Calculated properties

Formula; Space group; Case; Method; Remark; Result
amorphous InGaZnO_x (In/Ga/Zn molar ratio 1/1/2); -; "O atom (bonded to 1 In and 3 Zn; 3.12 Å from the defect) at an O vacancy holding two H (charge +2; as one H on metal and a hydroxyl; the missing O was bonded to 2 In and 2 Zn; nearest metals Zn at 1.9 Å, In at 2.2 Å, In at 2.5 Å, Zn at 2.6 Å and Ga at 3.3 Å)"; r²SCAN; "not checked against measurements; a learned potential made the glass; without the cell's charged background, about 0.2 eV higher per unit of positive charge; with the core hole its sign may differ"; "initial-state O 1s binding-energy shift (relative to its element's mean in the defect-free film) 0.16 eV; initial-state O 1s binding-energy shift (relative to the same atom without the defect) 0.30 eV"
first transition state in the aqueous cleavage of the Si-Si bond of SiH(OH)-SiH2 in the ring SiH(OH)(SiH2)5 (a cluster model of amorphous silicon) by HF2⁻; -; "3 further explicit waters, etchant at 1 mol/L, associative path; at this point: Si-F forms and 2 H transfers"; ωB97M-V/SMD//B3LYP-D4; -; "Si-Si Wiberg bond order (bond to the leaving group) 0.96; intrinsic atomic orbital charge on the central Si 0.71 e; intrinsic atomic orbital charge on the leaving Si 0.18 e; Si-F Wiberg bond order (forming bond) 0.11"
HF attack, with H3O⁺, on the Si-Si bond of SiH(OH)-Si in water, at an edge site of a ten-atom Si cluster capped with H that models a Si(100) surface; -; 3 additional explicit water molecules, 1 M preassociated etchant, associative pathway; LC-ωPBE-D3(BJ)/SMD//B3LYP-D4; this method missed its lab check; "Gibbs energy barrier at 25 °C (largest rise from the reactants or any minimum reached first) 120.5 kJ/mol; log10 of the Eyring rate per bond in s⁻¹ (25 °C, 1 mol/L of preassociated etchant) -8.3"
ferroelectric orthorhombic hafnium oxide; -; N_O–La_Hf, net charge +1, oxygen site of coordination number 3, defect symmetry C1; r²SCAN; -; "bond length N-O (at the defect) 1.394 Å; net spin moment 1 μB"
rutile titanium dioxide; -; Mo_Ti, total magnetization (μB): 2 for q = 0, 3 for q = -1, metastable minimum for q = 0; r²SCAN + one-dimensional multiphonon theory with HSE06 coupling; "the carrier changes its orbital on the way; depends on the cell's size; the host also self-traps holes; from an extrapolated curve; other routes probably dominate; such values missed their lab check badly, and real capture can be far faster"; direct multiphonon capture cross-section at 300 K (hole capture at charge -1) 2.2e-22 cm²
indium zinc oxide (amorphous, 1 In per 2 Zn); -; "In atom (bonded to 6 O; 2.65 Å from the defect) at interstitial H (charge +1; as a hydroxyl; nearest metals Zn at 2.3 Å, Zn at 2.5 Å, In at 2.7 Å, In at 2.7 Å and In at 2.7 Å)"; LAK on r²SCAN geometries; "such values missed their lab check, which had only other elements; a learned potential made the glass"; quadrupole coupling C_Q of ¹¹⁵In -206 MHz
4H-SiC; P63mc; F on C's site next to Ge on Si's site, 4H polytype, charge -1, C1 symmetry, atom: the defect's F, with 1 Si as neighbours; r²SCAN; -; "single-atom (Einstein) wavenumber (stiffest axis, with all other atoms held) 591 cm-1; single-atom (Einstein) wavenumber (middle axis, with all other atoms held) 322 cm-1; single-atom (Einstein) wavenumber (softest axis, with all other atoms held) 189 cm-1"
isolated Mn adatom on monolayer WSe2 under 1.5% biaxial tensile strain; -; -; transition-state theory on rev-vdW-DF2 with r²SCAN+rVV10's prefactor; "the same calculation in r2SCAN+rVV10 missed its lab check on barriers; a closer site of lower spin may have been missed"; "rate per path of hopping in the easiest direction (25 °C) 1.1e+11 s⁻¹; rate per path of hopping in the easiest direction (100 °C) 2.6e+11 s⁻¹"